GaSe-like InTe monolayer supported on a polar α-In2Se3-like Ga2Se3 monolayer, √3×√3 on 2×2 cells, rotated by 30°, the polar layer strained to fit, as the polar layer's dipole switches from away from GaSe-type InTe to toward it by r2SCAN+rVV10 (remark: not checked against measurements) -> change in total energy per unit area 0.73 meV/Å², ESP step change (top-side vacuum minus bottom-side vacuum) 2.534 V, change in the valence band offset (GaSe-type InTe's edge minus the polar layer's) -1.218 eV, change in the conduction band offset (GaSe-type InTe's edge minus the polar layer's) -1.233 eV, change in the mean electrostatic potential at GaSe-type InTe's atoms relative to the polar layer's 1.225 V
monolayer of InSe atop a polar Al2Te3 monolayer isostructural with α-In2Se3, 1×1 on 1×1 cells, the polar layer strained to fit, as the polar layer's dipole switches from away from InSe to toward it by rev-vdW-DF2 (remark: not checked against measurements; rough, as the gap is nearly or fully closed; sensitive to the choice of valence shells) -> change in total energy per unit area 0.44 meV/Å²